We ran r²SCAN on Ba<sub>2</sub>Au<sub>3</sub>InAl<sub>4</sub> in P-4m2, tetragonal and found that its CIE 1976 lightness is 81, its a* (CIELAB colour) is -1, its CIELAB yellow-blue coordinate b* is 9 and its CIELAB chroma C* is 9.
When CoIrTe4 in P2/m, no. 10 is calculated with r²SCAN+rVV10, the CIE 1976 lightness is 77, the a* (CIELAB colour) is -2, the CIELAB yellow-blue coordinate b* is 2 and the CIELAB chroma C* is 3.
We ran r²SCAN on Pt<sub>3</sub>Cu<sub>3</sub>Ga<sub>2</sub> in Pmmm, orthorhombic and found that its CIE 1976 lightness is 81, its a* (CIELAB colour) is 2, its CIELAB yellow-blue coordinate b* is 4 and its CIELAB chroma C* is 4.
We ran r²SCAN on TiAl in Cmcm, orthorhombic and found that its CIE 1976 lightness is 76, its a* (CIELAB colour) is 0.00, its CIELAB yellow-blue coordinate b* is 0.00 and its CIELAB chroma C* is 0.00.